Calculated properties

In-vacancy defect near the interface of pseudomorphically strained In0.5Ga0.5As on InP(001), 6.7 Å into the InP from interface 1, site bonded to 4 P by HSE06 (remark: one site in one model; one charge is only metastable; the defect moves or rebonds away from this site; this method missed its lab check; includes rebonding) → vertical trap level above EV of In0.5Ga0.5As, charge state 0 → +1 0.37 eV, relaxation energy after the vertical transition from charge 0 to +1 0.47 eV, ΔQ (+1/0) 25.2 amu^½ Å